Simulation summary

According to r2SCAN, MnZnGa (space group P63/mmc) has a largest local moment of 3.73 Bohr magnetons, a saturation magnetization of 0.00 T, an absolute DOS spin polarization at E_F of 0.00 % and an energy of the lowest non-ferromagnetic order relative to the ferromagnetic state of -44 meV per magnetic atom.
At the first-order quasi-harmonic phonons in HSE06 (with r²SCAN's k-mesh correction) level, orthorhombic MgSiN2 (space group Pna21) shows a HSE06 equilibrium volume at room temperature with phonon contributions of 10.67 Å³/atom and a fraction of the positive contribution to thermal expansion canceled by modes with negative Grüneisen parameters at room temperature (HSE06) of 2 %.
At the PBE0 level, trigonal AlSiO3 (space group P-31m) shows a formation enthalpy of -2.83 eV atom⁻¹.
According to r2SCAN, tetragonal Mn4ZrCaSi4 (space group P4/mmm) has a shear modulus μ of 83 GPa and a modulus of elasticity of 205 GPa.
At the HSE06 level, spiroffite-type Co2Te3O8 shows a largest local moment of 2.60 Bohr magnetons, a saturation magnetization of 0.00 T and an energy of the lowest non-ferromagnetic order relative to the ferromagnetic state of -13 meV per magnetic atom.
At the r²SCAN+rVV10 level, tetragonal GaZn2CuTe4 (space group I-42m) shows a mean atomic volume of 27.5 Å³/atom.
According to r2SCAN, Fe2Ni5Al (space group I4/mmm) has a mean atomic volume of 11.1 Å³/atom.
According to the RPA on the bulk modulus (on r²SCAN's orbitals), double perovskite La2LiSbO6 has a bulk modulus in the random-phase approximation of 100.2 GPa.